## TiVO4 [P21/m], (010) surface, 9.2 Å film
LDA+U results
magnetization M: 0.17 Bohr magnetons per atom

## trigonal ZrNbMn4 intermetallic [P-3m1, trigonal]
r2SCAN+rVV10 results
magnetization M: 1.66 Bohr magnetons per atom

## CaZnSbH [R-3m], (11-20) surface, 4.3 Å film
TM results
ionization potential (IP): 4.81 eV

## Cu3BiSe4 [Pmm2]
OFR2 results
calculated band-gap energy: 0.00 eV

## hexagonal Nb2IrCo3 intermetallic [P63/mmc, hexagonal]
OFR2 results
remark: doubtful: a missing or small moment may come from starting with too little spin, or none
density of states within about 0.4 eV of the Fermi energy: 1.308 states/eV per atom

## trigonal TiHf3Se4Te4 [P3m1, trigonal], As atom occupying a Se lattice site (site 3 of 4), 1 in 12
rVV10 results
density of states within about 0.4 eV of the Fermi energy: 0.352 states/eV per atom

## HfTi5N5 [P-1], O substituting for N (site 1 of 3), 1 in 15
PBEsol results
density of states within about 0.4 eV of the Fermi energy: 0.468 states/eV per atom

## orthorhombic MgCuVO4 (magnesium copper vanadium oxide) [Cmcm, orthorhombic], P atom occupying an O lattice site (4-fold site), 1 in 16
PBEsol results
substitution energy: 5.13 eV

## rhombohedral K4CdCl6 (potassium cadmium chloride) [R-3c, rhombohedral], neutral vacant K site (6-fold site), 44-atom cell
r2SCAN results
average nearest-neighbor outward relaxation at the defect site: 0.048 Å
largest displacement magnitude among host-lattice atoms: 0.110 Å

## monoclinic PbCdSn2Se4 (lead cadmium tin selenide) [C2/m, monoclinic]
r2SCAN results
compression modulus: 48 GPa

## orthorhombic GaInNSb [Pmn21, orthorhombic], O atom occupying a N lattice site, 1 in 8
r2SCAN results
substitution energy: -2.03 eV

## Ba2Sr2Sb2O [I4/mmm]
r2SCAN results
calculated widest band gap in the vicinity of the Fermi level: 0.874 eV
calculated energy gap between occupied and unoccupied states: 0.874 eV

## hexagonal Y4GaN3 (yttrium gallium nitride) [P63/mmc, hexagonal], neutral interstitial N, 48-atom cell, from the pure elements
mBEEF results
remark: doubtful: it includes the strain energy of another functional's geometry
energy of formation: 0.08 eV

## anatase TiO2, under -1% of biaxial strain in the (001) plane
SCAN results
calculated widest band gap in the vicinity of the Fermi level: 2.621 eV
calculated energy gap between occupied and unoccupied states: 2.621 eV
expt.: unstrained TiO2 (anatase, I41/amd): band gap 3.2 eV (bulk value)

## orthorhombic Bi4Se3O4 [Amm2, orthorhombic]
r2SCAN results
E_f: -0.90 eV per atom

## CaAg2Ga2 [P4/nmm], (100) surface, 6.4 Å film
PBEsol results
calculated band-gap energy: 0.00 eV